First-principles data

compound; space group; functional; formation energy [eV per atom]
sudburyite (palladium antimonide); P6_3/mmc; r2SCAN meta-GGA; -0.43
hexagonal CsSc3O5; P-6m2; r2SCAN meta-GGA; -3.31
Ba3SnSi2O8; C2; r2SCAN meta-GGA; -2.91
cubic sodium calcium orthosilicate (Na2CaSiO4); P2_13; r2SCAN meta-GGA; -2.61
orthorhombic iron diboride (FeB2); Pmma; r2SCAN meta-GGA; -0.09
tetragonal Li2Ag4Ca3Mg3F18; P4/mmm; r2SCAN+rVV10; -3.16
NbB; I41/amd; r2SCAN meta-GGA; -0.83
orthorhombic YPd5Tl; Cmmm; r2SCAN meta-GGA; -0.60